Relaxed structures from a DFT study of interstitial Li at the C core of the Frank partial of vacancy type in SiC (P63mc)

They can include metastable forms and reference structures, such as a clean host or a free molecule. Learned potentials proposed many of the starting structures, and made any amorphous part.

The defect in the dipole's cell (C360LiSi360, charge +1), relaxed in r2SCAN:
721
Lattice="15.9459 -19.0004 0.0069 16.0182 19.0004 0.1043 0 0 12.3107" pbc="T T T"
Si 19.472 -8.431 0.049
C 21.252 -8.994 0.052
C 14.196 -6.487 0.05
C 19.481 -6.545 0.072
Si 15.982 -5.928 0.069
Si 21.236 -5.864 0.075
C 16.031 -4.058 0.105
C 21.253 -3.999 0.095
C 10.71 -3.707 0.067
Si 17.795 -3.437 0.111
Si 12.552 -3.336 0.104
C 8.992 2.867 0.119
Si 21.249 3.99 0.147
C 10.692 5.606 0.116
Si 7.129 5.764 0.062
C 16.012 5.929 0.124
C 21.276 5.851 0.107
Si 12.463 6.376 0.119
Si 17.772 6.57 0.116
C 7.128 7.661 0.064
C 12.469 8.253 0.097
C 17.769 8.462 0.091
Si 10.662 8.684 0.086
Si 15.992 9.076 0.091
C 10.663 10.563 0.065
C 17.875 -1.564 0.151
C 12.694 -1.511 0.187
Si 10.986 -0.872 0.235
Si 16.135 -0.935 0.162
Si 21.359 -0.913 0.152
C 16.128 0.93 0.194
Si 14.393 1.55 0.208
Si 19.541 1.551 0.223
C 14.296 3.409 0.163
C 19.493 3.422 0.157
Si 10.743 3.75 0.154
Si 16.035 4.056 0.154
C 11.047 0.918 0.294
C 21.277 0.916 0.305
Si 9.233 1.029 0.392
Si 6.44 0.148 1.19
C 4.483 -0.371 1.338
C 25.257 0.461 1.345
C 7.999 -3.323 1.406
C 2.622 -2.906 1.444
Si 4.451 -2.329 1.419
Si 0.774 0.32 1.423
C 16.766 -16.753 1.468
C 18.612 -14.187 1.52
C 13.231 -14.036 1.5
Si 15.026 -13.484 1.512
Si 20.404 -13.506 1.546
C 15.041 -11.568 1.542
C 9.73 -11.097 1.518
Si 13.284 -10.82 1.536
C 7.945 -8.386 1.501
Si 11.513 -8.146 1.538
C 6.165 -5.677 1.476
Si 7.972 -5.232 1.462
Si 24.227 -1.103 1.54
C 30.889 -0.307 1.536
Si 27.181 0.532 1.478
Li 4.564 1.568 1.461
C 6.353 2.325 1.472
Si 2.606 2.915 1.47
C 20.4 -11.585 1.573
Si 18.605 -10.991 1.561
C 18.598 -9.095 1.581
C 13.265 -8.929 1.555
C 23.925 -8.745 1.601
Si 16.828 -8.454 1.577
Si 22.118 -8.303 1.596
C 16.844 -6.566 1.604
C 22.117 -6.437 1.611
C 11.52 -6.264 1.556
Si 18.61 -5.935 1.614
Si 13.34 -5.831 1.592
Si 23.865 -5.71 1.601
C 18.647 -4.063 1.643
C 13.399 -3.982 1.639
C 23.844 -3.891 1.598
Si 20.397 -3.404 1.643
Si 9.82 -3.013 1.609
Si 25.496 -2.976 1.592
C 29.107 -2.935 1.566
C 27.363 2.522 1.562
Si 29.181 3.029 1.574
Si 8.054 3.326 1.632
Si 23.877 3.801 1.577
C 8.031 5.226 1.617
C 23.932 5.648 1.588
Si 25.753 6.005 1.601
Si 9.785 6.104 1.646
Si 20.415 6.507 1.643
C 9.799 7.984 1.628
Si 7.985 8.381 1.606
C 15.124 8.422 1.635
C 20.418 8.39 1.622
Si 23.994 8.723 1.608
Si 13.331 8.941 1.631
Si 18.655 9.074 1.625
C 13.319 10.84 1.608
C 18.641 10.974 1.606
Si 11.511 11.298 1.602
Si 22.202 11.411 1.602
Si 16.857 11.628 1.604
C 11.495 13.213 1.589
C 16.838 13.552 1.583
Si 13.214 14.085 1.581
Si 18.635 14.163 1.576
Si 14.965 16.75 1.554
Si 15.184 -3.417 1.65
C 15.279 -1.553 1.699
C 20.492 -1.544 1.684
Si 13.554 -0.915 1.724
Si 18.733 -0.937 1.695
Si 16.961 1.562 1.732
C 11.682 3.321 1.705
C 16.897 3.438 1.696
C 22.093 3.36 1.69
Si 13.415 3.99 1.697
Si 18.643 4.055 1.691
C 13.374 5.841 1.663
C 18.642 5.931 1.658
Si 15.128 6.536 1.659
C 9.951 -1.18 1.802
C 13.57 0.926 1.757
C 18.698 0.928 1.752
Si 11.834 1.507 1.808
Si 22.167 1.515 1.882
C 8.767 -0.074 2.048
C 7.29 -0.582 2.627
Si 24.476 1.276 2.831
Si 7.184 -2.532 2.907
C 14.035 -16.692 3.005
Si 15.859 -16.094 3.019
C 15.911 -14.171 3.047
Si 12.379 -13.295 3.044
Si 8.847 -7.851 3.04
C 8.833 -5.95 3.019
Si 5.311 -4.958 3.008
C 5.344 -3.008 2.97
C 1.691 -0.341 2.961
C 28.057 -0.269 3.039
Si 3.509 0.24 2.983
C 3.581 2.233 3.001
Si 17.704 -13.545 3.067
C 17.716 -11.633 3.094
C 12.383 -11.382 3.07
Si 15.939 -10.965 3.087
Si 21.265 -10.879 3.123
Si 10.636 -10.568 3.06
C 15.935 -9.072 3.109
C 21.252 -8.995 3.129
C 10.6 -8.676 3.071
Si 14.177 -8.364 3.101
Si 19.472 -8.431 3.127
Si 24.799 -8.039 3.141
C 14.196 -6.487 3.128
C 19.481 -6.546 3.15
C 24.799 -6.169 3.139
Si 15.982 -5.928 3.146
Si 10.662 -5.572 3.095
Si 26.52 -5.268 3.135
C 10.709 -3.706 3.145
Si 22.991 -3.316 3.137
C 26.492 -3.338 3.128
Si 28.154 -2.335 3.1
C 23.155 -1.42 3.111
Si 29.952 0.355 3.073
Si 5.441 2.974 3.082
C 24.697 3.094 3.094
Si 26.541 3.327 3.111
C 5.385 4.894 3.086
C 26.6 5.249 3.135
Si 7.128 5.762 3.147
Si 23.074 6.33 3.139
C 7.128 7.66 3.143
C 23.077 8.205 3.145
C 10.663 10.563 3.143
C 21.303 10.845 3.144
C 15.973 10.979 3.147
Si 14.173 11.549 3.143
Si 19.537 11.581 3.142
C 14.144 13.491 3.123
C 19.526 13.503 3.12
Si 15.923 14.179 3.118
C 15.895 16.11 3.096
Si 17.713 16.729 3.088
Si 21.236 -5.864 3.153
C 16.031 -4.058 3.183
C 21.253 -3.999 3.173
Si 17.795 -3.437 3.189
Si 12.551 -3.336 3.182
C 17.875 -1.564 3.229
Si 16.135 -0.935 3.239
Si 21.359 -0.913 3.229
C 8.989 2.867 3.196
C 14.296 3.409 3.241
C 19.494 3.422 3.235
Si 10.741 3.749 3.232
Si 21.249 3.99 3.225
Si 16.035 4.056 3.231
C 10.691 5.606 3.194
C 16.012 5.929 3.202
C 21.276 5.851 3.184
Si 12.462 6.376 3.197
Si 17.772 6.57 3.194
C 12.469 8.253 3.175
C 17.768 8.462 3.169
Si 10.662 8.684 3.165
Si 21.321 8.954 3.156
Si 15.992 9.076 3.169
C 12.692 -1.51 3.265
Si 10.983 -0.871 3.314
C 16.128 0.93 3.272
Si 14.393 1.55 3.286
Si 19.541 1.551 3.301
C 11.043 0.919 3.371
C 21.277 0.916 3.383
Si 9.227 1.027 3.476
Si 6.352 0.223 4.302
C 4.487 -0.375 4.441
C 25.257 0.461 4.423
C 16.779 -16.755 4.545
Si 7.971 -5.23 4.541
C 7.998 -3.323 4.486
C 2.623 -2.908 4.523
Si 4.453 -2.326 4.504
Si 0.769 0.32 4.513
C 18.617 -14.2 4.596
C 13.231 -14.036 4.578
Si 15.026 -13.485 4.591
Si 20.401 -13.503 4.635
C 15.041 -11.568 4.62
C 9.73 -11.097 4.595
Si 18.605 -10.989 4.641
Si 13.284 -10.82 4.614
C 13.265 -8.929 4.632
C 7.945 -8.386 4.579
Si 11.513 -8.146 4.616
C 11.52 -6.263 4.634
C 6.165 -5.677 4.554
C 29.106 -2.935 4.644
Si 24.227 -1.103 4.617
C 30.884 -0.308 4.616
Si 27.181 0.532 4.556
C 6.358 2.291 4.569
C 27.363 2.522 4.64
Si 2.656 2.881 4.555
Si 14.964 16.75 4.634
C 20.399 -11.582 4.653
C 18.597 -9.094 4.659
C 23.925 -8.746 4.679
Si 16.828 -8.454 4.655
Si 22.119 -8.303 4.674
C 16.844 -6.566 4.682
C 22.118 -6.437 4.688
Si 18.61 -5.935 4.692
Si 13.34 -5.831 4.669
Si 23.865 -5.71 4.679
C 18.647 -4.063 4.721
C 13.398 -3.982 4.716
C 23.843 -3.891 4.676
Si 15.184 -3.417 4.728
Si 20.397 -3.404 4.72
Si 9.818 -3.012 4.688
Si 25.496 -2.976 4.67
Si 29.181 3.028 4.654
Si 8.053 3.316 4.716
Si 23.877 3.801 4.655
C 8.032 5.221 4.697
C 23.932 5.648 4.666
C 13.374 5.841 4.741
C 18.642 5.931 4.736
Si 25.753 6.005 4.678
Si 9.783 6.101 4.726
Si 15.128 6.536 4.736
Si 20.415 6.508 4.721
C 9.798 7.982 4.706
Si 7.985 8.379 4.685
C 15.124 8.422 4.712
C 20.418 8.39 4.699
Si 23.994 8.723 4.686
Si 13.331 8.941 4.709
Si 18.655 9.074 4.703
C 13.319 10.84 4.686
C 18.641 10.974 4.684
Si 11.511 11.298 4.68
Si 22.202 11.411 4.68
Si 16.857 11.629 4.682
C 11.495 13.213 4.667
C 16.838 13.552 4.661
Si 13.214 14.085 4.659
Si 18.635 14.164 4.655
C 15.279 -1.553 4.776
C 20.492 -1.544 4.762
Si 13.553 -0.915 4.802
Si 18.733 -0.937 4.772
C 13.57 0.926 4.834
C 18.698 0.928 4.83
Si 16.961 1.562 4.81
C 11.682 3.321 4.783
C 16.897 3.438 4.774
C 22.092 3.36 4.768
Si 13.415 3.99 4.774
Si 18.643 4.055 4.769
C 9.948 -1.179 4.881
Si 11.832 1.506 4.886
Si 22.167 1.515 4.96
C 8.761 -0.068 5.123
C 7.278 -0.56 5.689
Si 24.476 1.276 5.908
C 5.345 -3.01 6.048
Si 7.18 -2.516 5.979
C 1.712 -0.327 6.034
Si 3.556 0.302 6.008
C 14.038 -16.691 6.082
Si 15.867 -16.096 6.093
C 15.911 -14.172 6.124
Si 17.708 -13.553 6.141
Si 12.379 -13.295 6.121
C 12.383 -11.382 6.148
Si 10.636 -10.567 6.138
C 10.6 -8.676 6.148
Si 8.847 -7.85 6.118
C 8.833 -5.95 6.097
Si 5.312 -4.956 6.087
C 28.056 -0.269 6.118
C 3.586 2.236 6.077
Si 5.403 2.914 6.113
C 17.716 -11.636 6.171
Si 15.94 -10.966 6.165
Si 21.265 -10.879 6.201
C 15.935 -9.073 6.186
C 21.252 -8.995 6.207
Si 14.177 -8.364 6.178
Si 19.473 -8.431 6.205
Si 24.799 -8.039 6.219
C 14.196 -6.487 6.205
C 19.481 -6.546 6.228
C 24.8 -6.17 6.217
Si 15.982 -5.928 6.224
Si 21.236 -5.864 6.23
Si 10.662 -5.572 6.173
Si 26.52 -5.268 6.213
C 10.709 -3.706 6.222
Si 22.991 -3.316 6.214
C 26.492 -3.338 6.206
Si 28.154 -2.335 6.178
C 23.155 -1.42 6.189
Si 29.951 0.355 6.152
C 24.697 3.094 6.172
Si 26.541 3.327 6.189
C 5.382 4.874 6.158
C 26.6 5.249 6.213
Si 7.12 5.752 6.223
Si 23.074 6.33 6.217
C 7.127 7.656 6.22
C 23.077 8.205 6.223
C 17.769 8.462 6.247
Si 10.662 8.683 6.243
Si 21.321 8.954 6.234
Si 15.992 9.076 6.247
C 10.663 10.563 6.221
C 21.303 10.845 6.221
C 15.974 10.98 6.225
Si 14.174 11.55 6.22
Si 19.537 11.582 6.219
C 14.146 13.492 6.201
C 19.527 13.503 6.198
Si 15.926 14.184 6.196
C 15.899 16.115 6.174
Si 17.721 16.745 6.164
C 16.031 -4.059 6.261
C 21.253 -3.999 6.251
Si 17.795 -3.437 6.266
Si 12.551 -3.336 6.259
C 17.875 -1.564 6.306
C 12.692 -1.51 6.342
Si 16.135 -0.935 6.317
Si 21.359 -0.913 6.307
C 16.127 0.93 6.349
C 8.995 2.866 6.277
C 14.296 3.409 6.318
C 19.493 3.422 6.312
Si 10.742 3.748 6.31
Si 21.249 3.99 6.303
Si 16.035 4.056 6.309
C 10.692 5.605 6.272
C 16.012 5.929 6.279
C 21.276 5.851 6.262
Si 12.462 6.376 6.275
Si 17.772 6.57 6.271
C 12.469 8.253 6.253
Si 10.982 -0.871 6.391
C 11.044 0.918 6.449
Si 14.393 1.55 6.363
Si 19.541 1.551 6.379
C 21.277 0.916 6.46
Si 9.226 1.025 6.553
Si 6.353 0.23 7.377
C 4.49 -0.36 7.502
C 25.257 0.461 7.5
C 16.78 -16.753 7.624
C 6.165 -5.677 7.632
Si 7.971 -5.227 7.617
C 7.998 -3.318 7.561
C 2.625 -2.904 7.6
Si 4.453 -2.313 7.574
Si 0.78 0.323 7.581
Si 27.181 0.532 7.634
C 6.351 2.286 7.633
Si 2.659 2.88 7.625
C 18.617 -14.2 7.675
C 13.231 -14.036 7.655
Si 15.028 -13.485 7.668
Si 20.404 -13.512 7.702
C 15.041 -11.569 7.697
C 20.401 -11.586 7.729
C 9.73 -11.097 7.673
Si 18.606 -10.993 7.717
Si 13.284 -10.82 7.691
C 18.598 -9.095 7.736
C 13.265 -8.929 7.71
Si 16.829 -8.454 7.732
C 7.945 -8.387 7.656
Si 11.514 -8.146 7.693
C 11.52 -6.264 7.711
Si 13.34 -5.831 7.747
Si 25.496 -2.976 7.748
C 29.107 -2.934 7.722
Si 24.227 -1.103 7.695
C 30.888 -0.307 7.692
C 27.364 2.522 7.717
Si 29.183 3.028 7.73
Si 23.876 3.801 7.732
C 23.932 5.648 7.743
C 11.495 13.213 7.745
C 16.84 13.554 7.738
Si 13.215 14.086 7.736
Si 18.636 14.168 7.732
Si 14.966 16.752 7.71
C 23.925 -8.747 7.756
Si 22.119 -8.303 7.751
C 16.844 -6.567 7.759
C 22.118 -6.436 7.766
Si 18.61 -5.935 7.77
Si 23.865 -5.71 7.756
C 18.647 -4.063 7.798
C 13.399 -3.982 7.793
C 23.844 -3.89 7.754
Si 15.184 -3.417 7.805
Si 20.397 -3.404 7.798
Si 9.818 -3.011 7.765
C 20.492 -1.544 7.84
Si 18.733 -0.937 7.85
Si 8.044 3.312 7.787
C 22.092 3.36 7.846
Si 18.643 4.055 7.847
C 8.03 5.219 7.773
C 13.374 5.841 7.818
C 18.642 5.931 7.814
Si 25.752 6.005 7.756
Si 9.782 6.1 7.802
Si 15.129 6.536 7.814
Si 20.415 6.508 7.799
C 9.798 7.982 7.784
Si 7.984 8.377 7.761
C 15.124 8.422 7.79
C 20.418 8.39 7.777
Si 23.994 8.723 7.763
Si 13.331 8.941 7.787
Si 18.655 9.075 7.781
C 13.319 10.84 7.763
C 18.641 10.974 7.762
Si 11.511 11.298 7.757
Si 22.203 11.411 7.757
Si 16.857 11.63 7.759
C 15.279 -1.553 7.853
Si 13.553 -0.916 7.879
C 13.571 0.926 7.912
C 18.698 0.928 7.907
Si 16.961 1.562 7.887
C 11.685 3.321 7.86
C 16.897 3.438 7.851
Si 13.416 3.99 7.852
C 9.95 -1.179 7.96
Si 11.833 1.506 7.962
Si 22.167 1.515 8.038
C 8.763 -0.069 8.202
C 7.28 -0.559 8.765
Si 24.476 1.276 8.986
C 5.345 -3.009 9.121
Si 7.18 -2.517 9.054
C 1.714 -0.326 9.108
Si 3.56 0.303 9.064
C 14.038 -16.691 9.159
Si 15.868 -16.095 9.167
C 15.912 -14.172 9.202
Si 17.708 -13.552 9.215
Si 12.379 -13.295 9.198
C 17.716 -11.636 9.248
C 12.383 -11.382 9.225
Si 15.94 -10.966 9.242
Si 10.636 -10.568 9.215
C 10.6 -8.676 9.226
Si 8.848 -7.85 9.195
C 8.834 -5.95 9.173
Si 10.663 -5.572 9.25
Si 5.312 -4.956 9.162
C 28.057 -0.269 9.195
Si 29.952 0.356 9.227
C 3.587 2.236 9.155
Si 5.405 2.915 9.171
C 24.697 3.094 9.249
C 5.382 4.875 9.233
Si 17.722 16.746 9.238
Si 21.265 -10.879 9.275
C 15.935 -9.073 9.264
C 21.252 -8.994 9.284
Si 14.177 -8.364 9.256
Si 19.473 -8.431 9.281
Si 24.799 -8.039 9.296
C 14.196 -6.487 9.283
C 19.481 -6.545 9.305
C 24.8 -6.17 9.294
Si 15.982 -5.928 9.301
Si 21.236 -5.864 9.308
Si 26.52 -5.268 9.29
C 16.031 -4.058 9.338
C 21.253 -3.999 9.328
C 10.71 -3.707 9.3
Si 17.795 -3.437 9.344
Si 12.551 -3.336 9.336
Si 22.991 -3.316 9.292
C 26.492 -3.338 9.284
Si 28.154 -2.335 9.255
C 23.155 -1.42 9.266
C 8.998 2.866 9.348
Si 26.541 3.327 9.266
C 26.6 5.249 9.29
C 10.692 5.605 9.348
Si 7.12 5.752 9.297
C 21.276 5.851 9.34
Si 23.074 6.33 9.294
Si 17.772 6.57 9.349
C 7.127 7.656 9.297
C 23.077 8.205 9.301
C 12.469 8.253 9.33
C 17.769 8.462 9.324
Si 10.662 8.683 9.319
Si 21.321 8.954 9.311
Si 15.992 9.076 9.324
C 10.663 10.563 9.298
C 21.304 10.845 9.299
C 15.974 10.98 9.302
Si 14.174 11.551 9.298
Si 19.538 11.582 9.296
C 14.146 13.493 9.278
C 19.527 13.504 9.275
Si 15.926 14.184 9.273
C 15.9 16.116 9.251
C 17.875 -1.564 9.384
C 12.694 -1.511 9.42
Si 16.135 -0.935 9.394
Si 21.359 -0.913 9.385
C 16.128 0.93 9.427
Si 14.393 1.55 9.441
C 14.297 3.409 9.396
C 19.493 3.422 9.39
Si 10.743 3.748 9.385
Si 21.249 3.99 9.38
Si 16.036 4.056 9.387
C 16.012 5.929 9.357
Si 12.463 6.376 9.352
Si 10.985 -0.872 9.468
C 11.047 0.917 9.527
C 21.277 0.916 9.538
Si 19.541 1.551 9.456
Si 9.23 1.025 9.627
Si 6.359 0.226 10.445
C 8 -3.323 10.635
Si 4.454 -2.322 10.645
C 4.492 -0.368 10.565
C 25.257 0.461 10.578
C 16.781 -16.754 10.703
C 13.231 -14.036 10.732
Si 15.026 -13.484 10.744
C 7.945 -8.386 10.734
C 6.165 -5.677 10.709
Si 7.972 -5.231 10.693
C 2.624 -2.906 10.676
Si 0.774 0.322 10.65
Si 27.181 0.532 10.711
C 6.362 2.294 10.695
Si 2.658 2.882 10.695
C 18.617 -14.199 10.753
Si 20.401 -13.501 10.769
C 15.041 -11.568 10.775
C 20.399 -11.581 10.804
C 9.73 -11.097 10.751
Si 18.604 -10.989 10.793
Si 13.284 -10.82 10.769
C 18.597 -9.093 10.814
C 13.265 -8.929 10.787
C 23.925 -8.746 10.833
Si 16.828 -8.454 10.81
Si 22.119 -8.303 10.828
Si 11.514 -8.146 10.771
C 16.844 -6.566 10.837
C 22.118 -6.437 10.844
C 11.52 -6.264 10.789
Si 18.61 -5.935 10.847
Si 13.34 -5.831 10.824
Si 23.865 -5.71 10.834
C 23.843 -3.891 10.831
Si 9.821 -3.013 10.841
Si 25.496 -2.976 10.825
C 29.107 -2.934 10.799
Si 24.227 -1.103 10.773
C 30.887 -0.307 10.768
C 27.363 2.522 10.794
Si 29.181 3.029 10.806
Si 23.877 3.801 10.81
C 8.033 5.222 10.849
C 23.932 5.648 10.821
Si 25.753 6.005 10.834
Si 7.985 8.379 10.836
Si 23.994 8.723 10.841
C 13.319 10.84 10.841
C 18.641 10.974 10.839
Si 11.511 11.299 10.835
Si 22.202 11.411 10.835
Si 16.857 11.629 10.837
C 11.495 13.213 10.822
C 16.839 13.553 10.816
Si 13.215 14.086 10.813
Si 18.636 14.165 10.808
Si 14.966 16.751 10.786
C 18.647 -4.063 10.876
C 13.399 -3.982 10.871
Si 15.184 -3.417 10.883
Si 20.397 -3.404 10.876
C 15.28 -1.553 10.931
C 20.492 -1.544 10.917
Si 18.733 -0.937 10.928
Si 8.057 3.318 10.857
C 11.683 3.321 10.938
C 16.897 3.438 10.929
C 22.092 3.36 10.923
Si 13.416 3.99 10.93
Si 18.643 4.055 10.924
C 13.374 5.841 10.896
C 18.642 5.931 10.892
Si 9.784 6.102 10.878
Si 15.128 6.536 10.892
Si 20.415 6.508 10.876
C 9.798 7.983 10.861
C 15.124 8.422 10.868
C 20.418 8.39 10.855
Si 13.331 8.941 10.864
Si 18.655 9.074 10.858
C 9.954 -1.18 11.036
Si 13.554 -0.916 10.957
C 13.571 0.926 10.99
C 18.698 0.928 10.985
Si 11.834 1.507 11.039
Si 16.961 1.562 10.965
Si 22.167 1.515 11.115
C 8.77 -0.074 11.279
C 7.294 -0.574 11.831
Si 7.183 -2.535 12.129
Si 3.532 0.257 12.1
Si 24.476 1.276 12.064
C 14.035 -16.691 12.236
Si 15.859 -16.094 12.241
Si 5.311 -4.959 12.24
C 5.344 -3.008 12.2
C 1.703 -0.334 12.181
C 3.588 2.242 12.229
Si 5.447 2.98 12.198
C 15.911 -14.171 12.279
Si 17.705 -13.545 12.289
Si 12.379 -13.295 12.276
C 17.716 -11.633 12.325
C 12.383 -11.382 12.303
Si 15.939 -10.965 12.319
Si 10.636 -10.568 12.293
C 15.935 -9.072 12.341
C 10.6 -8.676 12.303
Si 14.177 -8.364 12.334
Si 8.848 -7.851 12.273
C 8.834 -5.95 12.251
Si 10.663 -5.572 12.328
Si 28.154 -2.335 12.333
C 23.155 -1.42 12.344
C 28.057 -0.269 12.273
Si 29.952 0.355 12.304
C 24.697 3.094 12.327
Si 26.541 3.327 12.344
C 5.386 4.898 12.303
C 15.898 16.113 12.329
Si 17.717 16.735 12.315
Si 21.265 -10.879 12.353
Si 24.799 -8.039 12.373
C 24.799 -6.169 12.372
Si 26.52 -5.268 12.368
Si 22.991 -3.316 12.37
C 26.492 -3.338 12.361
C 26.6 5.249 12.368
Si 23.074 6.33 12.372
C 23.077 8.205 12.378
Si 21.321 8.954 12.389
C 21.303 10.845 12.376
C 15.973 10.98 12.38
Si 14.174 11.55 12.376
Si 19.537 11.581 12.374
C 14.145 13.492 12.356
C 19.527 13.503 12.352
Si 15.925 14.181 12.351
